{"formula": "La₂NiPd₃Zn₃Ge₃", "sg": "P3m1, #156", "xc": "DFT (PBEsol)", "E_form [eV atom⁻¹]": -0.6}
{"formula": "ordered GaSe₀.₇₅S₀.₂₅", "sg": "P3m1, #156", "case": "germanium dopant on a gallium site (site 3 of 4), under -2.4% of biaxial strain in the (0001) plane, 1 in 16", "xc": "DFT-LDA", "remark": "doubtful: the moment doesn't fit the electron count, so bands are partly filled on this k-mesh", "total magnetization of the cell [μ_B]": 0.555, "largest on-site spin moment [μ_B]": 0.114}
{"formula": "(010) TiO₂ surface", "sg": "Pnma, #62", "case": "7.5 Å film", "xc": "hybrid DFT (HSE06)", "valence band maximum below the vacuum level [eV]": 8.8, "experimental value": "TiO2 (phase not stated): ionisation energy 7.3 eV"}
{"formula": "LiBGeO4", "sg": "I-4", "case": "(100) surface, 6.8 Å film", "xc": "hybrid DFT (HSE06)", "electron affinity [eV]": 2.7}
{"formula": "ordered TiSi₀.₅Ge₀.₅", "sg": "Pmmm, #47", "case": "neutral missing silicon atom, 32-atom cell", "xc": "DFT (PBE)", "mean outward NN displacement Δr around the defect [Å]": -0.021, "maximum change in position of a host atom [Å]": 0.126}
{"formula": "(110) ZrTi₂N₃ surface", "sg": "I4/mmm, #139", "case": "8.8 Å film", "xc": "RPBE", "DOS within ~0.2 eV of E_F [states/eV per atom]": 0.521}
{"formula": "Cd2SeTe", "sg": "P3m1", "xc": "DFT-LDA", "E_form [eV atom⁻¹]": -0.4}
{"formula": "tetragonal BiOBr", "sg": "P4/nmm, #129", "case": "2D sheet, 1 layer", "xc": "optB86b-vdW", "valence band maximum below the vacuum level [eV]": 7.4, "experimental value": "BiOBr (P4/nmm): ionisation energy 5.94 eV (as-prepared powder, UPS)"}
{"formula": "zinc-blende GaP", "sg": "F-43m", "case": "(110) surface, 9.6 Å film", "xc": "DFT (r2SCAN)", "mean NN distance [Å]": 2.337, "distance between the top and bottom atomic planes of the slab [Å]": 8.097, "minimum interatomic distance [Å]": 2.314}
{"formula": "PdAuSn₈", "sg": "C2, #5", "case": "antimony dopant on a tin site (site 2 of 2), 1 in 24", "xc": "PET-MAD-S 1.6 (machine-learned potential)", "substitution energy [eV]": 0.1}
{"formula": "(100) β-NaFeO2-type ZnGeN₂ surface", "case": "8.2 Å film", "xc": "HSE06@PBE", "valence band maximum below the vacuum level [eV]": 6.5}
{"formula": "ordered Sc₀.₂₅In₀.₅Al₀.₂₅N", "sg": "Cm, #8", "xc": "hybrid DFT (HSE06)", "theoretical minimum direct energy gap [eV]": 2.408}
{"formula": "Mo3CrN4", "sg": "P-3m1", "xc": "PET-OMat-S (machine-learned potential)", "E_form [eV atom⁻¹]": -0.5}
{"formula": "(001) α-ZnP₂ surface", "case": "9.2 Å film", "xc": "DFT (PBEsol)", "electron affinity [eV]": 3.7}
{"formula": "ordered W₀.₅Mo₀.₅", "sg": "Cmme, #67", "xc": "DFT (PBEsol)", "DOS within ~0.4 eV of E_F [states/eV per atom]": 0.542}
{"formula": "PtAu", "sg": "P4/mmm", "xc": "DFT (PBEsol)", "DOS within ~0.4 eV of E_F [states/eV per atom]": 0.832}
{"formula": "(112̄0) Ga₂AlN₃ surface", "sg": "P3m1, #156", "case": "6.3 Å film", "xc": "DFT (PBEsol)", "surface formation energy [J/m^2]": 2.1}
{"formula": "(001) B27 TiSi surface", "case": "5.0 Å film", "xc": "rev-vdW-DF2", "DOS within ~0.2 eV of E_F [states/eV per atom]": 1.253}
{"formula": "(112̄0) Sc₄CdPb surface", "sg": "P6̄m2, #187", "case": "7.5 Å film", "xc": "DFT (PBEsol)", "DOS within ~0.2 eV of E_F [states/eV per atom]": 1.636}
{"formula": "ordered K₀.₅Na₀.₅LiSe", "sg": "P4mm, #99", "case": "phosphorus dopant on a selenium site (site 1 of 2), under +1% of biaxial strain in the (001) plane, 12.5% P", "xc": "hybrid DFT (HSE06)", "theoretical maximum gap around the Fermi energy [eV]": 1.895, "theoretical occupied-unoccupied gap [eV]": 0.000, "total magnetization of the cell [μ_B]": 1, "largest on-site spin moment [μ_B]": 0.327}
{"formula": "(001) LaNiBN surface", "sg": "P4/nmm, #129", "case": "22.4 Å film", "xc": "RPBE", "work function [eV]": 2.0}
{"formula": "(0001) Fe₂O₃ surface", "sg": "R3̄c, #167", "case": "4.4 Å film", "xc": "PET-OMat-S (machine-learned potential)", "surface formation energy [J/m^2]": 1.2, "experimental value": "Fe2O3 (haematite, R-3c): mean surface energy 1.357 J/m² (surface free energy in vacuo)"}
{"formula": "ordered SrHf₀.₅Zr₀.₅O₃", "sg": "C2/m, #12", "xc": "DFT (PBE)", "cell volume per atom [Å³ per atom]": 14}
{"formula": "(100) ordered Cd₀.₈Hg₀.₂Te surface", "sg": "Imm2, #44", "case": "4.6 Å film", "xc": "DFT (PBE)", "remark": "doubtful: it includes the strain energy of another functional's geometry", "surface formation energy [J/m^2]": 0.2}